trigonal Al2O11Ta6 (space group No. 164) by r²SCAN => mass density 9.86 g/cm3, energy above the lowest-energy combination of other phases -9 meV per atom, E_coh 7.26 eV atom⁻¹
monoclinic OsPtRe8 (space group No. 11) by r²SCAN => formation energy -0.12 eV atom⁻¹